At the r²SCAN+rVV10 level, the short-circuited HfN(111)/wz-Al0.75Y0.25N(0001)/HfN(111) heterostructure with each electrode terminated by its Hf plane (8 cation layers thick, ordered alloy with zigzag minority-cation chains, rocksalt HfN strained to match the film, abrupt interfaces, single domain, layers numbered from the interface the polarization points away from) (remark: not checked against measurements) shows a mean cation Bader charge in cation plane 7 of 2.28 e and a mean cation Bader charge in cation plane 8 of 1.55 e.
According to r²SCAN+rVV10, a shorted capacitor of wurtzite AlN (0001) between WSi2(110) electrodes (8 cation planes thick, tetragonal WSi2 strained to fit the film, abrupt single-domain model, polarized from bottom to top, with one N moved from the film's outermost layer into the electrode at the top interface, one per 75 Å², neutral cell, planes counted from the interface that the polarization points away from) (remark: not checked against measurements; an electrode reconstructed) has a mean cation Bader charge in cation plane 7 of 2.32 e and a mean cation Bader charge in cation plane 8 of 2.11 e.